Simulation summary

| Crystal | System | Functional | Remark | Result |
|---|---|---|---|---|
| shorted FeCAP made of (001)-oriented Pca21 Hf0.5Zr0.5O2 and (100)-oriented, oxygen-terminated IrO2 electrodes | 8 cation planes thick, ordered alloy, rutile IrO2 strained to fit the film, abrupt single-domain model, polarization counted from cubic fluorite, with 1 O added for each outermost cation at its top interface, polarized toward the top interface | r2SCAN+rVV10 | not checked against measurements | strain normal to the interface at the film's mid-thickness, taking bulk with the same in-plane lattice as zero -0.7 %; mean out-of-plane polar shift between the cation and anion sublattices in the bulk 0.29 Å |
| MFM capacitor at 0 V (ferroelectric: tetragonal P4mm KNbO3 (001), both electrodes: Fe (001)) | monodomain ferroelectric of 17 cation planes with NbO2 terminations, bcc iron epitaxially strained to it, atomically sharp interfaces | r2SCAN+rVV10 | not checked against measurements | strain normal to the interface at the film's mid-thickness, taking bulk with the same in-plane lattice as zero -1.2 %; mean out-of-plane polar shift between the cation and anion sublattices in the bulk 0.14 Å |
| MFM capacitor at 0 V (ferroelectric: tetragonal P4mm BaTiO3 (001), both electrodes: Cr (001)) | 17 cation planes thick, ending in BaO, bcc Cr strained to fit the film, started as one domain, polarity named as it started | r2SCAN+rVV10 | not checked against measurements; the film split into two opposed domains, so its polarization and field are only means | strain normal to the interface at the film's mid-thickness, taking bulk with the same in-plane lattice as zero -0.8 % |